{"compound": "isolated Au adatom at the A step of stepped Ag(111) (square microfacet)", "method": "r2SCAN+rVV10", "adsorption energy difference between the foot of the step and the terrace (step minus terrace, negative if the step is favored) [eV]": -0.660}
{"compound": "gaseous MoO2I2", "system": "name: diiododioxomolybdenum", "method": "G0W0@ωB97X-D3(BJ)//ωB97X-D3(BJ)", "remark": "not checked against measurements", "negative of the energy of occupied level 1 relative to vacuum, counted from the highest, degenerate levels grouped [eV]": 10.2, "negative of the energy of occupied level 2 relative to vacuum, counted from the highest, degenerate levels grouped [eV]": 10.4, "negative of the energy of occupied level 3 relative to vacuum, counted from the highest, degenerate levels grouped [eV]": 10.6, "negative of the energy of occupied level 4 relative to vacuum, counted from the highest, degenerate levels grouped [eV]": 11.0, "negative of the energy of occupied level 5 relative to vacuum, counted from the highest, degenerate levels grouped [eV]": 11.7, "negative of the energy of occupied level 6 relative to vacuum, counted from the highest, degenerate levels grouped [eV]": 12.1}
{"compound": "reaction AlH(MeCp)* → Al(MeCp)* + H* on Al-terminated D023-ZrAl3(110)", "method": "rev-vdW-DF2", "remark": "this method missed its lab check", "activation barrier relative to the adsorbed reactant [eV]": 0.21}
{"compound": "a 2-atom Ni cluster on hydroxylated monoclinic HfO2(-111), with 2.3 terminal OH and 2.3 bridging OH per nm²", "system": "unreacted with the surface", "method": "GGA-PBEsol", "remark": "the same calculation in r2SCAN+rVV10 missed its lab check; the heaped form may be barely stable, or a saddle", "ΔE(upright or heaped − flat-lying) [eV]": 1.56}
{"compound": "a-GeS2", "system": "reaction Ge-S + NH3 → Ge-NH2 + H-S of one molecule with one Ge-S bond, at one 2.42 Å bond picked for a low product, with the attacked Ge bonded to 2 S, and the leaving S to 2 Ge at an angle of 89° to the bond", "method": "r2SCAN on r2SCAN+rVV10 geometries", "remark": "not checked against measurements; a learned potential made the glass; includes a lasting rearrangement of the glass", "energy of the unreacted molecule adjacent to the bond vs. the isolated molecule and guest-free glass [eV]": -0.38}
{"compound": "bare Al(111)", "system": "ordered monolayer of the phosphonic acid C11H26NO3P (R-PO(OH)2 → RPO3H* + ½ H2, R = 11-aminoundecyl), 4.15 molecules per nm², 2 per cell", "method": "optB88-vdW on rev-vdW-DF2 geometries", "remark": "not checked against measurements; a thicker slab binds a little more weakly", "monolayer formation energy per molecule from the uncoated substrate and the vapor (negative values favorable) [eV]": -4.00}
{"compound": "bare (0001)-oriented β-Si3N4 surface", "system": "O atom (bonded to H and O; donating an H bond to N) of intact adsorbed H2O2, coverage 0.67 per nm²", "method": "HSE06 ΔSCF on r2SCAN+rVV10 geometries", "remark": "its lab check passed, but had no case like this; the surface is metastable, as it has a lower form; at best metastable, as a reacted form is lower; less sure, as electrons probably drifted into a level that the hole pulls down", "O 1s core ionization energy (relative to the vacuum level of the surface with no adsorbate, calibrated using one experimental peak) [eV]": 538.75}
{"compound": "OH-terminated α-cristobalite SiO2(101) with 4.9 single Si-OH groups per nm²", "system": "band of the C-C stretch of CH2 bonded to two C (mixed with the bend of CH bonded to two C and Ir; rock of CH2 bonded to two C; the 3rd highest in wavenumber of 4 such; one mode per cell) at the reacting site after the step O-H* + Ir(EtCp)(cod) → O-Ir(cod)* + EtCpH (cod = 1,5-cyclooctadiene), 1.6 nm² cell", "method": "r2SCAN+rVV10", "remark": "the product may have lower forms", "mean length of the bonds involved in the stretch [Å]": 1.526, "Cartesian interatomic force constant along the bond [eV/Å²]": 17.4, "proportion of the band due to the named motion [%]": 37}
{"compound": "TiO2:Bi,H (rutile, 1 Bi_Ti + 1 H_i in 16 f.u.)", "system": "lowest arrangement found, stress-free, space group P1, the ideal rutile cell's axes a ≤ b, single domain at 0 K and fixed strain", "method": "r2SCAN+rVV10 with PBEsol's Born charges and ε∞", "remark": "this method missed its lab check; the rutile cell can't hold a distortion that may lower it; functionals disagree on how polar it is; the cell is polar, so this may be a frozen ferroelectric's response; undoped rutile TiO2 comes out much too soft", "dielectric constant along c between fields of ±1 MV/cm": 276, "field-induced polarization at 1 MV/cm along c (stiffer field polarity) [μC/cm2]": 19.49, "dielectric energy density at 1 MV/cm along the stiffer of the ±c directions [J/cm³]": 8.28, "field-induced polarisation along c at 1 MV/cm, softer sense [μC/cm2]": 29.27, "W_st at 1 MV/cm (field along the softer of ±c) [J/cm³]": 11.60}
{"compound": "amorphous GeSe", "system": "reaction Ge-Ge + H2O → Ge-OH + H-Ge of one molecule with one Ge-Ge bond, at one 2.56 Å bond picked as typical, with the attacked Ge bonded to 1 Se and 2 Ge, and the leaving Ge to 1 Se and 3 Ge at angles of 98°, 128° and 132° to the bond", "method": "PBE0-D3(BJ) on r2SCAN+rVV10 geometries", "remark": "barely checked against measurements; a learned potential made the glass; probably about 0.2 eV too low, to judge by coupled cluster on molecules; the attacked bond doesn't fully break; includes a lasting rearrangement of the glass", "energy of the activated complex relative to the free gas and the bare glass [eV]": 1.85}
{"compound": "CHCOH adsorbed on Rh(100)", "method": "rev-vdW-DF2", "remark": "this method missed its lab check", "E_ads (negative if bound) [eV]": -4.00, "formation energy referenced to gas-phase CH4, H2O and H2 [eV]": 1.50}
{"compound": "solid Ti2(C11H17)2F6 (C11H17 has SMILES CCc1c(C)c(C)[c-](C)c1C)", "system": "molecular crystal, space group P21/c, 8 formula units per primitive cell", "method": "rev-vdW-DF2", "mass density [g cm⁻³]": 1.467, "cell edge length parallel to the unique axis [Å]": 17.095}
{"compound": "fourth transition state in the aqueous cleavage of the Si-N bond of SiF2-NH in the ring SiF2NH(SiH2NH)3 (a cluster model of silicon nitride) by F⁻", "system": "3 further explicit waters, etchant at 1 mol/L, associative path; at this point: Si-N breaks", "method": "ωB97M-V/SMD//B3LYP-D4", "Wiberg bond index of the Si–N bond to the leaving group": 0.08, "intrinsic atomic orbital (IAO) charge on the Si center [e]": 1.93, "charge of the departing N atom in the intrinsic atomic orbital basis [e]": -1.01}
{"compound": "a-Ga-Zn-O (cation ratio Ga:Zn = 1:5)", "system": "Zn atom (bonded to 4 O at 1.90 to 2.05 Å), defect-free, quenched sample 5", "method": "r2SCAN with semicore states", "remark": "such values missed their lab check; a learned potential made the glass", "⁶⁷Zn quadrupolar coupling constant C_Q [MHz]": 25.3}
{"compound": "the reaction Al(acac)* → Al* + acac* on Al/Cu-terminated η2-CuAl(001) (axes b < c < a)", "system": "acac: acetylacetonate", "method": "r2SCAN+rVV10//rev-vdW-DF2", "remark": "the same calculation in rev-vdW-DF2 missed its lab check; DFT didn't follow the whole path", "activation barrier relative to the adsorbed reactant [eV]": 1.34}
{"compound": "H-covered AlN(0001)-2×2 with N adatoms", "system": "reaction GeH4(g) + H* → GeH3* + H2(g) (exchange with a surface group; the molecule's H atom bonds to the surface group's H atom, and the rest of the molecule stays on the surface) at a surface N adatom, 1.00 nm² cell", "method": "r2SCAN+rVV10", "d(H–H) at the TS (bond formed) [Å]": 0.84, "transition-state interatomic distance of the Ge–H bond broken in the reaction [Å]": 2.24, "transition-state interatomic distance of the N–H bond broken in the reaction [Å]": 1.69, "minimum possible magnitude of the imaginary frequency at the saddle point [cm-1]": 523}